C1 Mg2 N1 Ti4 (P-3m1), at the lattice parameters of Mg2Zr4CN; DFT (LDA); density of states within about 0.2 eV of the Fermi level 0.936 states/eV per atom